When the (100) face of monoclinic AgAl₅ (C2/m) (film 14.0 angstroms in thickness) is calculated with WC (remark: doubtful: it includes the strain energy of another functional's geometry), the surface formation energy is 0.98 J m-2. We ran DFT (PBE) on rhombohedral ordered GaAl₀.₅In₀.₅O₃ (R3) and found that its volume is 10.5 Å3/atom. When potassium-site rubidium in KAu4Sn2 (I4/mcm, tetragonal) (1/4 substitution) is calculated with PET-OMAD-S (machine-learned potential), the energy of substitution is 0.15 eV. We ran DFT (PBE) on the (100) face of orthorhombic SnSi₂CGe₂ (Imm2) (film 7.7 angstroms in thickness) and found that its E_vac − EF is 4.75 eV. We ran DFT (LDA) on the (11-20) face of rhombohedral ordered Ga₀.₅Al₀.₅N (R-3m) (film 8.9 angstroms in thickness) and found that its electron affinity (EA) is 4.62 eV. When the (001) face of B1 TiC (film 10.7 angstroms in thickness) is calculated with DFT (PBEsol), the surface formation energy is 1.91 J m-2. In experiments on TiC (Fm-3m), the mean surface energy is 1.19 J/m² (face). We ran PET-OMAD-S (machine-learned potential) on the (11-20) face of rhombohedral CuInSSe (R3m) (film 8.0 angstroms in thickness) and found that its surface formation energy is 0.34 J m-2. We ran DFT (PBEsol) on the (111) face of α-Cr (film 4.9 angstroms in thickness) and found that its surface formation energy is 3.96 J m-2. Experimentally, Cr (Im-3m) has a mean surface energy of 2.3 J/m² (solid-vapor, at the melting point).